{"compound": "S2O5F2", "space_group": "P-421c", "method": "r²SCAN+rVV10 shifted to the HSE06 gap", "refractive index at 589 nm (E ⊥ c)": 1.52, "refractive index at 589 nm for light polarized along c": 1.56}
{"compound": "SnMnK2Br6", "space_group": "R-3", "method": "r²SCAN+U+rVV10 shifted to the HSE06 gap", "refractive index at 589 nm (E ⊥ c)": 2.11, "refractive index at 589 nm for light polarized along c": 2.07}
{"compound": "Li2UNpN4", "space_group": "I-4m2", "method": "r²SCAN shifted to the HSE06 gap", "refractive index at 589 nm (E ⊥ c)": 3.47, "refractive index at 589 nm for light polarized along c": 4.14}
{"compound": "In2Ra3O5Br2", "space_group": "I4/mmm", "method": "r²SCAN shifted to the HSE06 gap", "refractive index at 589 nm (E ⊥ c)": 2.06, "refractive index at 589 nm for light polarized along c": 2.03}
{"compound": "K2RbSeF", "space_group": "P4/mmm", "method": "r²SCAN+rVV10 shifted to the HSE06 gap", "refractive index at 589 nm (E ⊥ c)": 1.89, "refractive index at 589 nm for light polarized along c": 1.92}
{"compound": "ZrSc2Cs2S6", "space_group": "C2/m", "method": "r²SCAN+rVV10 shifted to the HSE06 gap", "refractive index at 589 nm normal to the ab plane": 2.32, "refractive index at 589 nm for light polarized along a": 2.57, "refractive index nb at 589 nm": 2.57}
{"compound": "CsRh(SO4)2", "space_group": "P-3", "method": "r²SCAN shifted to the HSE06 gap", "refractive index at 589 nm (E ⊥ c)": 1.79, "refractive index at 589 nm for light polarized along c": 1.78}
{"compound": "NaCsGeF6", "space_group": "Pbcm", "method": "r²SCAN shifted to the HSE06 gap", "refractive index at 589 nm for light polarized along a": 1.42, "refractive index nb at 589 nm": 1.42, "refractive index at 589 nm for light polarized along c": 1.43}
{"compound": "KMgCo2Cl8", "space_group": "P-1", "method": "r²SCAN+U+rVV10 shifted to the HSE06 gap", "principal refractive index at 589 nm (axis inclined 35° to c)": 1.44, "index of refraction at 10° to the a-axis for a wavelength of 589 nm": 1.68, "principal refractive index at 589 nm (41° from b)": 1.85}
{"compound": "V6BaO11", "space_group": "Cmcm", "method": "r²SCAN+U shifted to the HSE06 gap", "refractive index at 589 nm for light polarized along a": 2.68, "refractive index nb at 589 nm": 2.45, "refractive index at 589 nm for light polarized along c": 2.85}
{"compound": "CoZnMg14O16", "space_group": "P4/mmm", "method": "r²SCAN+U shifted to the HSE06 gap", "refractive index at 589 nm (E ⊥ c)": 1.74, "refractive index at 589 nm for light polarized along c": 1.75}
{"compound": "UAgBa2O6", "space_group": "C2/m", "method": "r²SCAN shifted to the HSE06 gap", "refractive index nb at 589 nm": 0.78, "refractive index at 589 nm for light polarized along c": 1.40, "index of refraction for 589 nm light polarized perpendicular to the bc-plane": 2.15}
{"compound": "C5H8LiNO4", "space_group": "P1", "method": "r²SCAN+rVV10 shifted to the HSE06 gap", "principal refractive index at 589 nm (axis inclined 27° to c)": 1.59, "index of refraction at 589 nm for light polarized almost perpendicular to the ac-plane": 1.62, "index of refraction at 10° to the a-axis for a wavelength of 589 nm": 1.66}
{"compound": "Tl3La2DySe6", "space_group": "C2/m", "method": "r²SCAN+rVV10 shifted to the HSE06 gap", "refractive index nb at 589 nm": 2.91, "refractive index at 589 nm for light polarized along a": 2.91, "refractive index at 589 nm normal to the ab plane": 2.96}
{"compound": "K2Mg3SiP4", "space_group": "C222", "method": "r²SCAN shifted to the HSE06 gap", "refractive index at 589 nm for light polarized along a": 2.73, "refractive index nb at 589 nm": 2.56, "refractive index at 589 nm for light polarized along c": 2.73}
{"compound": "C18H12N2O4", "space_group": "P-1", "method": "r²SCAN+rVV10 shifted to the HSE06 gap", "principal refractive index at 589 nm (25° from b)": 1.58, "index of refraction at 38° to the a-axis for a wavelength of 589 nm": 1.85, "principal refractive index at 589 nm (axis inclined 7° to c)": 1.95}
{"compound": "K3CoC6N6", "space_group": "P21/c", "method": "r²SCAN shifted to the HSE06 gap", "refractive index nb at 589 nm": 1.60, "index of refraction at 33° to the a-axis for a wavelength of 589 nm": 1.61, "principal refractive index at 589 nm (axis inclined 50° to c)": 1.62}
{"compound": "calcium selenogallate", "space_group": "Cccm", "method": "r²SCAN+rVV10 shifted to the HSE06 gap", "refractive index at 589 nm for light polarized along a": 2.83, "refractive index nb at 589 nm": 2.58, "refractive index at 589 nm for light polarized along c": 2.58}
{"compound": "MnYbF7", "space_group": "P21", "method": "r²SCAN+U shifted to the HSE06 gap", "index of refraction at 6° to the a-axis for a wavelength of 589 nm": 1.57, "refractive index nb at 589 nm": 1.58, "index of refraction at 589 nm almost perpendicular to the ab-plane": 1.59}
{"compound": "VSnSbO6", "space_group": "P42nm", "method": "r²SCAN+U shifted to the HSE06 gap", "refractive index at 589 nm (E ⊥ c)": 2.03, "refractive index at 589 nm for light polarized along c": 2.15}
{"compound": "AuBiSr2O6", "space_group": "C2/m", "method": "r²SCAN shifted to the HSE06 gap", "index of refraction at 17° to the a-axis for a wavelength of 589 nm": 2.09, "refractive index nb at 589 nm": 2.28, "principal refractive index at 589 nm (axis inclined 39° to c)": 2.38}
{"compound": "Na2SnGeBr6", "space_group": "R3", "method": "r²SCAN+rVV10 shifted to the HSE06 gap", "refractive index at 589 nm (E ⊥ c)": 2.15, "refractive index at 589 nm for light polarized along c": 2.14}
{"compound": "Ba6N3HCl2", "space_group": "P-3m1", "method": "r²SCAN+rVV10 shifted to the HSE06 gap", "refractive index at 589 nm (E ⊥ c)": 2.46, "refractive index at 589 nm for light polarized along c": 2.47}
{"compound": "MnTi5(PO4)6", "space_group": "P1", "method": "r²SCAN+U shifted to the HSE06 gap", "index of refraction at 35° to the a-axis for a wavelength of 589 nm": 1.48, "index of refraction at 56° to the a-axis for a wavelength of 589 nm": 1.87, "principal refractive index at 589 nm (axis inclined 53° to c)": 1.89}